Simulation summary

Task: estimate the r2SCAN+rVV10 result for monoclinic (P21/c) HfO2 with Ce on 6.25% of the cation sites, with the dopants filling adjacent cation planes in turn, normal to the polar phase's c axis (stress-free, Hf30Ce2O64 cell).
Answer: density 9.941 g/cm³ and effective polar phonon frequency 338 cm-1

Q: What does r2SCAN+rVV10 give for wurtzite Al0.75Sc0.25N with 4.17% La on the cation sublattice (stress-free, one quasi-random Al34Sc12La2N48 cell)?
A: The density is 3.592 g/cm³, the effective polar phonon frequency (perpendicular to c) is 585 cm-1 and the effective polar phonon frequency (along c) is 486 cm-1.